Computed values

* hydroxylated (101) face of α-cristobalite SiO2 with 4.9 OH nm⁻² present as single silanols, band of the bend of OH bonded to Si (mixed with the Si-O stretch of OH bonded to Si; motion of the slab's own bonds; 3 modes per cell) at the reacting site before the step O-H* + Si(nPr)(OMe)3 → O-Si(nPr)(OMe)2* + MeOH, 1.6 nm² cell: rev-vdW-DF2 (remark: not checked against measurements) per-cell infrared absorption intensity for light polarized normal to the surface 27 km/mol
* surface-hydroxylated α-Al2O3(0001) with bridge-bonded OH at an areal density of 15.3 nm⁻², band of the bend of OH bonded to two Al (the 2nd highest in wavenumber of 3 such; 5 modes per cell) at the reacting site after the step O-H* + (O)2MoF4* → (O)3MoF3* + HF (earlier: MoF6 binds at O-H and loses F as HF, then the grafted group loses F as HF to another O-H), 1.4 nm² cell: PBEsol (remark: not checked against measurements; the product may have lower forms) per-cell infrared absorption intensity for light polarized normal to the surface 52 km/mol
* otherwise hydrogen-terminated Si(110) surface, band of the wag of SiH2 bonded to Ge and Si (one mode per cell) at the reacting site after the step Si2H6(g) → Si2H5* + H* (at two bonded surface atoms (bare Si and bare Ge)), 1.3 nm² cell: PBEsol (remark: not checked against measurements; the product may have lower forms; rough, from few k-points) per-cell infrared absorption intensity summed over x and y in the surface plane 280 km/mol
* OH-terminated amorphous InGaZnO4 (6.9 OH nm⁻²), band of the bend of OH bonded to Ga (one mode per cell) at the reacting site after the step O-Si(SiCl3)Cl2* + H2O → O-Si(SiCl3)Cl(OH)* + HCl (earlier: Si2Cl6 binds at O-H and loses Cl as HCl; SiCl3 = trichlorosilyl), 1.2 nm² cell: PBEsol (remark: not checked against measurements; one small patch, and a learned potential made the glass; another conformer than in r2SCAN+rVV10; the product may have lower forms) per-cell infrared absorption intensity for light polarized normal to the surface 4.9 km/mol
* HfO2(-111) (monoclinic, hydroxylated, terminal OH 2.3/nm², bridging OH 2.3/nm²), band of the scissor of CH2 bonded to C and Si (one mode per cell) at the reacting site after the step O-H* + Si(nPr)Cl3 → O-Si(nPr)Cl2* + HCl, 1.3 nm² cell: r²SCAN+rVV10 (remark: not checked against measurements; the product may have lower forms) per-cell infrared absorption intensity for light polarized normal to the surface 1.6 km/mol
* amorphous Si3N4 with surface NH2 (4.3 nm⁻²) and NH (4.3 nm⁻²), band of the antisymmetric C-H stretch of CH3 bonded to Si (6 modes per cell) at the reacting site after the step N-H* + SiMe3(NMe2) → N-SiMe3* + HNMe2, 1.2 nm² cell: r²SCAN+rVV10 (remark: not checked against measurements; one small patch, and a learned potential made the glass; the product may have lower forms) per-cell infrared absorption intensity for light polarized normal to the surface 34 km/mol
* pristine Ru(0001) slab, band of the skeletal bend at Ru bonded to C and 9 Ru (mixed with the skeletal bend at CH2 bonded to C and three Ru; antisymmetric Ru-C stretch of CH2 bonded to C and three Ru; one mode per cell) at the reacting site before the step Et* → CH2=CH2* + H* (earlier: Et is adsorbed alone), 1.0 nm² cell: PBEsol (remark: not checked against measurements) per-cell infrared absorption intensity for light polarized normal to the surface 0.0 km/mol
* pristine Mo(110) slab, band of the rock of CH2 bonded to C and three Mo (one mode per cell) at the reacting site before the step Et* + H* → C2H6 (earlier: C2H6 dissociates at a bond to H), 1.1 nm² cell: rev-vdW-DF2 (remark: not checked against measurements) per-cell infrared absorption intensity for light polarized normal to the surface 0.0 km/mol
* Ge(100)-(2×1), with one OH and one H on each dimer, and every OH on the same side of the row, band of the torsion of OH bonded to Ge (one mode per cell) at the reacting site after the step O-H* + HfCl4 → O-HfCl3* + HCl, 1.3 nm² cell: PBEsol (remark: not checked against measurements; the product may have lower forms) per-cell infrared absorption intensity for light polarized normal to the surface 0.3 km/mol
* pristine Co(0001) slab, band of the skeletal bend at C bonded to two C, Co and N (mixed with the skeletal bend at CH bonded to two C and Co; the 2nd highest in wavenumber of 3 such; one mode per cell) at the reacting site after the step aniline → NHPh* + H* (aniline dissociates at a bond to H), 0.8 nm² cell: r²SCAN+rVV10 (remark: not checked against measurements; the product may have lower forms) per-cell infrared absorption intensity for light polarized normal to the surface 0.1 km/mol
* pristine Cu(110) slab, band of the antisymmetric Si-C stretch of CH3 bonded to Si (mixed with the rock of CH3 bonded to Si; one mode per cell) at the reacting site after the step SiMe3(NMe2) → SiMe3* + NMe2*, 1.1 nm² cell: PBEsol (remark: not checked against measurements; the product may have lower forms) per-cell infrared absorption intensity for light polarized normal to the surface 0.4 km/mol
* pristine Rh(111) slab, band of the in-plane vibration of H bonded to three Rh (8 modes per cell) at the reacting site after the step SiH3* → SiH2* + H* (earlier: SiH4 dissociates at its bond to H), 1.0 nm² cell: rev-vdW-DF2 (remark: not checked against measurements; two H had left the Si atom beforehand, which the equation doesn't show; the product may have lower forms) per-cell infrared absorption intensity for light polarized normal to the surface 0.5 km/mol